Crystal, System, Functional, Remark, Result
"surface reaction CH2NH_ads → CH2N_ads + H_ads on NiSi(111), Ni/Si termination", -, harmonic transition-state theory on rev-vdW-DF2, this method missed its lab check on barriers, "200 °C forward rate constant, log10(k/s⁻¹) -0.6; 300 °C forward rate constant, log10(k/s⁻¹) 1.9; 400 °C forward rate constant, log10(k/s⁻¹) 3.6; log10 of the backward rate constant in site⁻¹ s⁻¹ at 300 °C and unit coverages 0.4; base-10 logarithm of the reactive sticking coefficient at 300 °C 0.0"
low-density amorphous InGaZnO4 (4.75 g/cm³), "mean spectrum of 8 random O atoms, quenched sample no. 3, free of defects, convolved with a 1 eV broadening function, energies calibrated on the observed peak of ZnO", r2SCAN with half a core hole, not checked against measurements; a learned potential made the glass, O K-edge XANES peak cross-section (only peak) 0.97 Mb